DFT results

crystal; symmetry; case; method; remark; result
neutral hydrolysis of the Hf–N bond of Hf(OH)3-NHHf(OH)3 (a model cluster for the oxidized hafnium nitride surface) in water; -; pure-water hydrolysis, 3 explicit water molecules added; ωB97M-V/C-PCM//B3LYP-D4; "this method missed its lab check; includes the metal's uptake of water; the metal may hold too few waters; forms with a further bridge, which can be much lower, were left out"; "Gibbs energy change ΔG for forming the prereaction complex from the separated reactants at 25 °C -223.9 kJ mol⁻¹; G(TS) − ΣG(isolated reactants) for Hf–N bond cleavage at 25 °C -140.1 kJ mol⁻¹; ΔG of the product complex vs. separated reactants (25 °C) -243.7 kJ mol⁻¹"
low-cristobalite SiO2(101) (single-silanol coverage: 4.9 nm⁻²); -; band of the O-H stretch of hydrogen-bonded OH bonded to Al and Si (one mode per cell) at the reacting site after the step O-SiMe3* + AlCl3 → O-AlCl2* + SiMe3Cl (earlier: SiMe3(NMe2) binds at O-H and loses NMe2 as HNMe2), A_cell = 1.6 nm²; DFT-PBEsol; the product may have lower forms; average length of the stretching bonds 1.029 Å
Ge at the coincidence interface of Ru(0001) with Ti-terminated TiN(111); -; one solute atom per 1.01 nm², matched at 16:13 surface cells, rotated by 13.9°, TiN strained by 0.3% and 0.3%; DFT-PBEsol; "not checked against measurements; an idealized interface, with no sites tried inside the TiN"; segregation energy at the most stable site, relative to a substitutional site in bulk Ru (negative = favorable segregation) -0.72 eV
wurtzite aluminum nitride; P6_3mc; Li_{Al}-Ti_{Al}, charge -2, spin 1/2, about Cs symmetry, nucleus: N with 3 Al at 1.85 to 1.89 Å and 1 Ti at 2.03 Å, 2.03 Å from the atom with the most spin, mean of 2 alike; hybrid DFT (HSE06); -; "principal component of A(¹⁴N) with the smallest absolute value -0.08 MHz; ¹⁴N principal hyperfine coupling constant (middle by magnitude) -2.90 MHz; ¹⁴N hyperfine A-tensor eigenvalue with the largest absolute value -3.43 MHz; core contribution to A_iso(¹⁴N) -0.20 MHz"
reaction Pt(CH2CHCH2)2(g) + 2 CH3CH2I(g) + H2(g) → Pt(s) + 5 C2H4(g) + 2 HI(g); -; -; optB88-vdW//rev-vdW-DF2; this method missed its lab check, putting depositions too far uphill; "electronic energy change of the reaction, ΔE 1.60 eV; Gibbs reaction energy at 200 °C, all gases at 1 bar each -0.91 eV; Gibbs reaction energy at 300 °C, all gases at 1 bar each -1.38 eV; Gibbs reaction energy at 400 °C, all gases at 1 bar each -1.84 eV"
MgZn3Se4; P-43m; Al on Zn's site, an ordered alloy, with the pure elements as reservoirs; rev-vdW-DF2 with HSE06 band edges; not checked against measurements; "energy of defect formation with the Fermi level at the gap centre -0.53 eV; stable charge state q at midgap E_F 1 e"
organosilicate glass (SiCOH) with one methyl group to three Si (modelled as Si30C10O55H30); -; reaction Si-O + HBr → Si-Br + H-O of one molecule with one Si-O bond, at one 1.63 Å bond picked as typical, with the attacked Si bonded to 3 O and 1 C, and the leaving O to 2 Si at an angle of 144° to the bond; r2SCAN on r2SCAN+rVV10 geometries; "barely checked against measurements; the glass is a bond-switching model; probably about 0.2 eV too low, to judge by coupled cluster on molecules; the attacked bond doesn't fully break; a higher saddle may lie on the way"; "TS energy (relative to the isolated molecule and bare glass) 1.85 eV; reaction barrier measured from the molecule's most stable state beside the bond 1.53 eV"
reaction AlH3(N(CH3)3)* → AlH2(N(CH3)3)* + H* on Al/Ir-terminated IrAl(110) precovered with 9.8 F per nm²; -; lateral cell area: 1.02 nm²; harmonic transition-state theory on optB88-vdW//rev-vdW-DF2; "the same calculation in rev-vdW-DF2 missed its lab check on clean surfaces' barriers; the layer has a lower arrangement that the search missed; the surface itself rearranges; counts from the reactant's rearranged layer; the top may be too high, as its layer is in a higher form than the reactant's; the search may have missed a lower arrangement of the layer; may include a further rebuilding of the surface; may be too fast, as any rise to the separated fragments isn't counted"; base-10 logarithm of the reaction probability per incident gas molecule at 300 °C, if not blocked by the layer 0.0